Simulation summary

Bi₂O₆S (space group C2/c) by r2SCAN → bulk modulus B_0 92 GPa
Cd₂GeP₄Si (space group I-4) by r2SCAN → bulk modulus B_0 78 GPa
CCr₂DySi₂ (space group P4/mmm) by r2SCAN → bulk modulus B_0 157 GPa
LiTiO2 (space group I41/amd) by r2SCAN → bulk modulus B_0 174 GPa
Ba₃Bi₂O₈ (space group R-3m) by r2SCAN → bulk modulus B_0 67 GPa
half-Heusler NiSnZr by r2SCAN → bulk modulus B_0 132 GPa
Cu₃NaO₁₂Ti₄ (space group Im-3) by r2SCAN → bulk modulus B_0 225 GPa
S₂Sc₄Si (space group Cmmm) by r2SCAN → bulk modulus B_0 77 GPa
GaPd₇ (space group Fm-3m) by r2SCAN → bulk modulus B_0 183 GPa
IrN₃Sr₃ (space group P6₃/m) by r2SCAN → bulk modulus B_0 74 GPa
BCuHg₂S₄ (space group I-4) by r2SCAN → bulk modulus B_0 81 GPa
CaMnSe₂ (space group R-3m) by r2SCAN+rVV10 → bulk modulus B_0 63 GPa
B₂C₃Th₃ (space group P2/m) by PBEsol → bulk modulus B_0 124 GPa
AlCuDy (space group P-62m) by r2SCAN → bulk modulus B_0 90 GPa
Ag₃Te₄Zr (space group P-43m) by r2SCAN+rVV10 → bulk modulus B_0 20 GPa
Fe3Ir2 (space group C2/m) by r2SCAN → bulk modulus B_0 223 GPa
GeSi₂Tb₅ (space group I4/mcm), spin-paired calculation by r2SCAN → bulk modulus B_0 66 GPa
Sr5V3O13 (space group P63/m) by r2SCAN+U → bulk modulus B_0 74 GPa
CuIn₃Sb₂Te₂ (space group P-4m2) by r2SCAN+rVV10 → bulk modulus B_0 49 GPa
SiTa₂ (space group I4/mcm) by r2SCAN → bulk modulus B_0 229 GPa
ordered Ba₀.₈Sr₀.₂O (space group R-3m) by r2SCAN → bulk modulus B_0 79 GPa
Al₃Dy₂Si₂ (space group C2/m) by r2SCAN → bulk modulus B_0 94 GPa
TaNiSi (space group Pnma) by r2SCAN → bulk modulus B_0 238 GPa
CoIrV (space group P2₁/m) by r2SCAN → bulk modulus B_0 234 GPa